Simulation summary

Calculations on AlAs [F-43m] (in biaxial tension in (111), equal strains in the plane, free along its normal) with r2SCAN yield an interatomic distance of the most elongated Al-As neighbor pair at 10% applied biaxial strain of 2.640 angstrom, an interatomic distance of the most elongated Al-As neighbor pair at 12% applied biaxial strain of 2.681 angstrom, an interatomic distance of the most elongated Al-As neighbor pair at 14% applied biaxial strain of 2.722 angstrom, an interatomic distance of the most elongated Al-As neighbor pair at 16% applied biaxial strain of 2.764 angstrom, an interatomic distance of the most elongated Al-As neighbor pair at 18% applied biaxial strain of 2.806 angstrom and an interatomic distance of the most elongated Al-As neighbor pair at 20% applied biaxial strain of 2.849 angstrom.